Simulation summary

With r2SCAN on HSE06 geometries, we obtain for a substitutional germanium impurity at the nitrogen site in w-aluminum nitride (charge +2, spin 3/2, about C3v symmetry, nucleus: N with 4 Al at 1.84 to 1.90 Å, 3.37 Å from the atom with the most spin, mean of 3 alike) a ¹⁴N nuclear quadrupole coupling constant of 0.21 MHz and a spin density integrated over the atom's Voronoi cell of 0.050 electrons.
Calculations on a substitutional phosphorus impurity at the nitrogen site in wurtzite gallium nitride (P6_3mc) (charge +1, spin 1/2, about C1 symmetry, nucleus: N with 4 Ga at 1.93 to 1.97 Å, 3.2 Å from the atom with the most spin) with DD-PBE0 on HSE06 geometries (remark: the sign means little, as η is near 1) yield a ¹⁴N nuclear quadrupole coupling constant of 0.39 MHz.
Calculations on a substitutional carbon impurity at the nitrogen site in beta-silicon nitride (charge 0, spin 1/2, on the N site with 3 Si at a mean 1.73 Å, about C3h symmetry, nucleus: N with 3 Si at 1.73 to 1.74 Å, 2.88 Å from the atom with the most spin, mean of 6 alike) with r2SCAN on HSE06 geometries yield a ¹⁴N nuclear quadrupole coupling constant of -2.22 MHz and a spin density integrated over the atom's Voronoi cell of 0.013 electrons.
Calculations on an oxygen vacancy in disilicon dinitride oxide (Si2N2O) (Cmc2_1) (charge +1, spin 1/2, about Cs symmetry, nucleus: N with 3 Si at 1.69 to 1.75 Å, 1.69 Å from the atom with the most spin, mean of 2 alike, the lower in isotropic coupling's size of 2 such) with r2SCAN on HSE06 geometries (remark: this charge is never the stable one) yield a ¹⁴N nuclear quadrupole coupling constant of -1.90 MHz and a spin density integrated over the atom's Voronoi cell of 0.055 electrons.
Calculations on the complex formed by a substitutional nitrogen impurity at the oxygen site and a substitutional aluminum impurity at the silicon site in alpha-quartz silica (P3_221) (charge +1, spin 1/2, about C1 symmetry, nucleus: N with 1 O at 1.34 Å, 1 Si at 1.82 Å and 1 Al at 1.92 Å, part of the defect and with the most spin) with PBEsol on HSE06 geometries (remark: the sign means little, as η is near 1) yield a ¹⁴N nuclear quadrupole coupling constant of -4.88 MHz.
Calculations on the complex formed by hydrogen at an interstitial site and hydrogen at an interstitial site in hexagonal boron nitride (at the measured lattice, charge -1, spin 1/2, about C2h symmetry, nucleus: N with 3 B at 1.44 to 1.46 Å, 3.15 Å from the atom with the most spin, mean of 4 alike) with r2SCAN on HSE06 geometries (remark: this charge is never the stable one) yield a ¹⁴N nuclear quadrupole coupling constant of -0.12 MHz and a spin density integrated over the atom's Voronoi cell of 0.004 electrons.
With r2SCAN on HSE06 geometries, we obtain for the complex formed by nitrogen at an interstitial site and a substitutional fluorine impurity at the oxygen site in monoclinic hafnium oxide (P2_1/c) (charge +1, spin 1/2, on the O site with 3 Hf at a mean 2.08 Å, about C1 symmetry, nucleus: N with 1 O at 1.39 Å and 4 Hf at 2.20 to 2.92 Å, part of the defect and with the most spin) (remark: this charge is never the stable one) a ¹⁴N nuclear quadrupole coupling constant of -6.05 MHz and a spin density integrated over the atom's Voronoi cell of 0.712 electrons.